First-principles data

ordered Si3Ge0.5Sn1.5C [No. 8]
functional: rev-vdW-DF2
remark: doubtful: the cell and its end members may not have kept one structure
ΔE_mix vs. Cm Si2GeSn and Cm Si2CSn: 101.7 meV/atom